Compound; System; Method; Remark; Core-level Si 2p binding-energy shift (relative to the same atom without the defect) [eV]
SiO2-on-silicon system with (110) substrate orientation; "Si atom (bonded to 1 H at 1.52 Å, 1 O at 1.72 Å and 3 Si at 2.36 to 2.43 Å; bonded to the added H; 0.5 Å into the Si from the interface) at interstitial H (charge -1; 0.1 Å into the Si from the interface) in a stack"; HSE06 ΔSCF; "atoms' shifts narrowly missed their lab check; one small model of the interface; the frozen core made Si's shifts 12% too large in test molecules"; -0.96